Calculated properties

gas-phase ion-pair formation e⁻ + In(allyl)2 → In(allyl)⁺ + allyl⁻ + e⁻ by ωB97M-V//ωB97X-D3(BJ) (remark: not checked against measurements) -> thermochemical threshold energy at 0 K 6.71 eV
gaseous TiCl4(NH2Me) by PBE0-D3(BJ) -> dipole moment 5.27 D, HOMO energy -8.68 eV, calculated HOMO-LUMO gap 5.38 eV, zero-point energy 193.9 kJ/mol, standard entropy at 298 K 438 J/(mol K), harmonic wavenumber of the strongest infrared band 463 cm-1
HBr on the aminated (001) surface of monoclinic HfO2, carrying 3.8 bridging NH2 and 3.8 bridging OH groups per nm², molecularly adsorbed at 0.95 per nm² by RPBE-D3//r²SCAN+rVV10 (remark: not checked against measurements; the surface is metastable, as it has a lower form; at best metastable, as a reacted form is lower in r2SCAN+rVV10) -> adsorption energy (negative if bound) -0.29 eV
isolated neutral In–Pt atom pair, lowest potential curve found, separated-atom asymptote set to zero by scalar-relativistic LDA (remark: not checked against measurements; lacks spin-orbit coupling, which matters here) -> interaction energy (1.8 Å apart) 3.648 eV, interaction energy (2 Å apart) -1.918 eV, interaction energy (2.2 Å apart) -3.910 eV
amorphous In-Zn-O with In:Zn = 1:3, O atom (bonded to 4 In at 2.12 to 2.63 Å), melt-quench model no. 3, without defects by HSE06 on r²SCAN geometries (remark: such values missed their lab check; a learned potential made the glass; the sign means little, as η is near 1) -> quadrupole coupling C_Q of ¹⁷O 3.56 MHz
α-PbO2-type TiO2 with 2 Ca for Ti and 2 O vacancies in 8 formula units, lowest-energy configuration found, zero stress, space group P1 by r²SCAN+rVV10 (remark: not checked against measurements; the α-PbO2-type cell is probably only metastable; the α-PbO2-type cell is partly reconstructed; the α-PbO2-type cell's phonons weren't tested) -> shortest lattice constant 4.847 Å, middle lattice constant 5.228 Å, longest lattice constant 5.254 Å, volume per formula unit 32.55 Å³, largest displacement from an ideal site 1.30 Å
alpha-alumina [R-3c], point defect Fe_i, charge -1, spin 1/2, about C1 symmetry, nucleus: Al with 4 O at 1.79 to 2.04 Å and 1 Fe at 2.16 Å, 2.16 Å from the atom with the most spin by HSE06 (remark: this charge is never the stable one; the isotropic part lacks core polarization) -> principal ²⁷Al hyperfine value (smallest in size) -303 MHz, principal ²⁷Al hyperfine value (middle in size) -308 MHz, principal ²⁷Al hyperfine value (largest in size) -332 MHz
Si44N62H26 model of a-SiN:H with 20% hydrogen content, reaction Si-H + HF → Si-F + H2 of one molecule with one Si-H bond, at one 1.47 Å bond picked as typical, with the attacked Si bonded to H at 1.47, N at 1.72, N at 1.75 and N at 1.85 Å, and the leaving H to 1 Si, in the product by r²SCAN+rVV10 (remark: the glass is a bond-switching model) -> Bader charge of the attacked Si 3.12 e, Bader charge of the molecule's F -0.87 e